barium calcium antimonide (BaCaSb) (#129) was studied in HSE06 hybrid DFT, where its maximum absolute site-projected moment within Ca spheres equals 0.18 μ_B and its maximum absolute site-projected moment within Ba spheres equals 0.16 μ_B. Within HSE06 hybrid DFT, MnPt3O6 (Cmmm) is found to have a maximum absolute site-projected moment within Mn spheres of 4.31 μ_B.